{"formula": "AlGa4N2P3", "sg": "No. 160", "xc": "PET-MAD-S 1.6 (machine-learned potential)", "bulk modulus [GPa]": 106}
{"formula": "scandium copper telluride ScCuTe2", "sg": "No. 113", "xc": "HSE06", "calculated band gap [eV]": 1.0}
{"formula": "CdCaAsH", "sg": "No. 186", "xc": "B1WC", "calculated band gap [eV]": 1.9}
{"formula": "MgCd2S3", "sg": "P-3m1", "case": "-1.5% biaxial strain in the (0001) plane, other dimensions held", "xc": "r2SCAN+D4", "calculated band gap [eV]": 1.4}
{"formula": "intermetallic V8Ir", "sg": "No. 139", "xc": "PBEsol", "bulk modulus [GPa]": 224}
{"formula": "AuAlSe2", "sg": "I-42d", "xc": "TASK", "hole mass (harmonic mean over directions) [m_e]": 0.479}
{"formula": "calcium palladium fluoride CaPdF6", "sg": "No. 225", "xc": "PBEsol", "remark": "doubtful", "hole mass (harmonic mean over directions) [m_e]": 4.398}
{"formula": "hafnium zirconium niobium nitride Hf2ZrNbN4", "sg": "No. 156", "xc": "MACE-MPA-0 (machine-learned potential)", "remark": "without LO-TO splitting", "top optical phonon [cm-1]": 614}
{"formula": "Cu2CdSiS4", "sg": "Pmn21", "case": "at 10 GPa", "xc": "PBEsol+D3(BJ)", "calculated band gap [eV]": 1.4, "observed": "Cu2CdSiS4 (orthorhombic, Pmn21) at ambient pressure: band gap = 2.45 eV"}
{"formula": "mercury indium aluminum iodide Hg2InAlI4", "sg": "No. 1", "xc": "HSE06", "calculated band gap [eV]": 1.9}
{"formula": "titanium tantalum gallium carbide TiTaGaC", "sg": "No. 164", "case": "+3% biaxial strain in the (0001) plane", "xc": "HSE06", "lowest optical phonon at the zone centre (negative if imaginary) [cm⁻¹]": 78.47}
{"formula": "intermetallic Ba2PtAl2", "sg": "No. 166", "xc": "r²SCAN", "lattice constant a [Å]": 4.317, "lattice constant c [Å]": 30.80, "density [g/cm³]": 5.248, "mean distance to the nearest neighbour [Å]": 2.917}
{"formula": "calcium magnesium vanadium iodide CaMgVI6", "sg": "No. 149", "case": "+2% biaxial strain in the (0001) plane, other dimensions held", "xc": "HSE06+D3", "net moment [μB/atom]": 0.3}
{"formula": "intermetallic FePdPt2", "sg": "No. 123", "case": "-1.5% uniaxial strain along [110]", "xc": "EAM (force field)", "volume [Å³/atom]": 14}
{"formula": "Bi4O4TeS", "sg": "No. 65", "xc": "MACE-MPA-0 (machine-learned potential)", "remark": "doubtful: the cell and its end members may not have kept one structure", "energy of mixing from Bi2O2Te and Bi2O2S in the I4/mmm structure [meV/atom]": 23.92}
{"formula": "Zn3Mg3S2Te4", "sg": "No. 1", "xc": "r2SCAN+rVV10", "energy of mixing from Zn3STe2 and Mg3STe2 in the Imm2 structure [meV/atom]": 36.55}
{"formula": "magnesium hafnate (MgHfO3)", "sg": "No. 63", "xc": "LDA", "remark": "doubtful: it includes the strain energy of another functional's geometry", "energy of formation [eV/atom]": -3.4}
{"formula": "zinc indium telluride (ZnIn2Te4)", "sg": "No. 160", "xc": "r2SCAN+D4", "volume [Å³/atom]": 33}
{"formula": "Pb3Sn3S4Se2", "sg": "P3m1", "case": "-1% uniaxial strain along [0001]", "xc": "PET-OMat-S (machine-learned potential)", "remark": "without LO-TO splitting", "top optical phonon [cm-1]": 220}
{"formula": "RbLiO", "sg": "F-43m", "xc": "LDA", "calculated band gap [eV]": 1.8}
{"formula": "NbRuSi", "sg": "P-6m2", "xc": "PBEsol", "elastic constant C13 [GPa]": 113.5, "elastic constant C33 [GPa]": 399.1, "elastic constant C44 [GPa]": 77.20, "Poisson's ratio (Hill average)": 0.326, "longitudinal speed of sound in a polycrystal [km/s]": 6.583, "transverse speed of sound in a polycrystal [km/s]": 3.345}
{"formula": "intermetallic Ni3Ag2AuIn6", "sg": "No. 148", "xc": "r²SCAN", "volume [Å³/atom]": 20}
{"formula": "cadmium tin arsenide CdSn2As2", "sg": "No. 166", "xc": "BEEF-vdW", "density of states within about 0.2 eV of the Fermi level [states/eV per atom]": 0.326}
{"formula": "intermetallic ScPtGa", "sg": "No. 194", "xc": "HSE06", "calculated band gap [eV]": 0.0}